First-principles data

HSE06 predicts that LaScP2 [P4/mmm] has a c33 of 191.0 GPa, a c44 of 44.31 GPa, a ν_H of 0.228, a polycrystalline P-wave velocity of 6.032 km/s, a polycrystalline transverse sound velocity of 3.579 km/s and a Θ_D (elastic) of 411.5 K.
PBEsol on HSE06 bands + spin-orbit coupling predicts that MgTe [F-43m] (+2.4% uniaxial strain along [110]) has an electron mobility (directional average, 300 K) of 425.3 cm²/Vs, an electron mobility along the stress direction at 300 K of 433.9 cm²/Vs, a mean electron mobility transverse to the applied stress at 300 K of 421.0 cm²/Vs, a p-type carrier mobility at 300 K (orientational average) of 44.57 cm²/Vs, a hole mobility along the stress direction at 300 K of 24.85 cm²/Vs and an average hole mobility perpendicular to the stress at 300 K of 54.43 cm²/Vs.
PET-OMAD-S (machine-learned potential) predicts that Ti2VC2Si [P6_3mc, hexagonal] has a Voigt–Reuss–Hill shear modulus of 133.3 GPa, a Young's modulus (Voigt–Reuss–Hill average) of 325.1 GPa, a c11 of 333.8 GPa, a c12 of 106.6 GPa, a c13 of 128.7 GPa and a c33 of 341.7 GPa.
r2SCAN gives AgHg2GaTe4 [I-42m, tetragonal] (under biaxial strain of +1.2% in the (001) plane) a cell volume per atom of 33.3 Å³/atom.
r2SCAN predicts that TaCo2As2 [P-3m1, trigonal] (remark: without LO-TO splitting) has a top zone-centre optical mode of 316 1/cm.
rVV10 predicts that VSTe [P3m1, trigonal] has a cell volume per atom of 22.9 Å³/atom.
PET-OMat-S+D3(BJ) (machine-learned potential) gives monoclinic GaTe [C2/m] a lowest zone-centre optic mode frequency (negative when imaginary) of 36.78 1/cm.
r2SCAN predicts that LaPtGe2Si [I4mm, tetragonal] has a mean density of states in a window of roughly ±0.2 eV centred on E_F of 0.249 states/eV per atom.
r2SCAN predicts that BeZnTeS [Pm, monoclinic] has a m_e* of 0.30 mₑ.
r2SCAN predicts that Ca4TeSe3 [R-3m, rhombohedral] (in the unit cell of Sr4TeSe3) has a mean NN distance of 3.175 Å and an average nearest-neighbor distance at the 6-coordinate Ca site of 3.192 Å.
PBEsol gives In4NAs2Bi [I-4, tetragonal] a ΔE_f of 0.04 eV per atom.
vdW-DF3-opt2 predicts that Pb4SeS2Te [C2/m, monoclinic] has a ΔE_f of -0.57 eV per atom.
PET-OMat-S (machine-learned potential) predicts that Cu2Co2PtNi [P4/mmm] has a bulk modulus of 179 GPa.
PBEsol predicts that NbWGe2Si2 [Cmmm, orthorhombic] has a ΔE_f of -0.35 eV per atom.
LDA gives bismuthinite (Bi2S3) [Pnma] (-0.8% uniaxial strain along [001]) an E_strained − E_unstrained of 0.296 meV/atom and a σ_uniaxial (tensile > 0) of -0.507 GPa.
MS0 gives Cu2HgZrSe2Te2 [Fmm2, orthorhombic] (under biaxial strain of +1% in the (100) plane) a cell volume per atom of 27.1 Å³/atom.
PBEsol gives Ca4CuZn [P4/mmm, tetragonal] (in the unit cell of Ca4AuZn) a ρ_0λ along c of 14.97 10⁻¹⁶ Ω m².
rVV10 predicts that Nb4Si3GeSe4 [I-42m, tetragonal] has a ΔE_f of -0.54 eV per atom.
revTPSS gives K3Cu3P2 [R-3m, rhombohedral] (under an applied pressure of 1 GPa) a computed minimum direct band gap of 1.326 eV.
HSE06+D3 gives BCl3 (boron trichloride) [P6_3/m, hexagonal] (under an applied pressure of 2 GPa) a computed VBM–CBM gap of 5.85 eV.
r2SCAN predicts that MoPt2 [I4/mmm, tetragonal] has a mean density of states in a window of roughly ±0.2 eV centred on E_F of 0.711 states/eV per atom and a mean Fermi velocity ⟨v_F⟩ of 2.386 10⁵ m/s.
PBEsol gives Rb2PdCl2FBr [Amm2, orthorhombic] an average high-frequency dielectric constant of 2.834 and a directionally averaged long-wavelength refractive index of 1.683.
PBEsol gives La3Y3MgIn2Al3 [Imm2, orthorhombic] a polycrystalline P-wave velocity of 4.283 km/s, a polycrystalline transverse sound velocity of 2.420 km/s and a Θ_D (elastic) of 270.1 K.
MACE-MPA-0 (machine-learned potential) predicts that LaYS2 [P4/mmm, tetragonal] has a ΔE_f of -2.05 eV per atom.
PET-OMAD-S (machine-learned potential) gives YSc2InN4 [Cmmm] (+1% biaxial strain in the (001) plane) (remark: without LO-TO splitting) a top zone-centre optical mode of 612 1/cm.
PBEsol+D3 gives K2NaAuO [P4/mmm, tetragonal] a m_e* of 0.31 mₑ.
Measurements on unstrained Mn2As (Cu2Sb (C38) type, P4/nmm) find an ordered moment of 3.7 μB (for Mn, 298 K, A site, neutron diffraction). PBEsol gives Mn2As [P4/nmm] (+3% uniaxial strain along [100], other dimensions held) a mean density of states in a window of roughly ±0.2 eV centred on E_F of 0.551 states/eV per atom, a spin polarization around the Fermi energy of -38.47 %, a largest on-site spin moment of 2.985 μ_B, an E_strained − E_unstrained of 6.340 meV/atom and a σ_uniaxial (tensile > 0) of 5.164 GPa.
PBEsol gives MnCuGa [P6_3/mmc, hexagonal] (under biaxial strain of +2.4% in the (11-20) plane) a mean density of states in a window of roughly ±0.2 eV centred on E_F of 0.606 states/eV per atom, a spin polarization around the Fermi energy of -34.68 %, a largest on-site spin moment of 3.016 μ_B, an E_strained − E_unstrained of 11.18 meV/atom and an average in-plane stress (σ_xx + σ_yy)/2 (tensile > 0) of 5.484 GPa.
CAM-B3LYP gives K3In2Br5 [I4/mmm, tetragonal] (applied [110]–[001] shear of +1.12%) a lowest zone-centre optic mode frequency (negative when imaginary) of 18.20 1/cm.
PBEsol predicts that ScIn2AlN4 [R3m] has a total (electronic + ionic) dielectric constant of 34.5.
AM05 predicts that LiLaPtSn [F-43m, cubic] (in the unit cell of LiScPtSn) has a computed minimum direct band gap of 1.248 eV.
BEEF-vdW gives 1T-NbSe2 [P-3m1] (at 4 GPa) a mean density of states in a window of roughly ±0.2 eV centred on E_F of 0.564 states/eV per atom and a mean Fermi velocity ⟨v_F⟩ of 4.972 10⁵ m/s.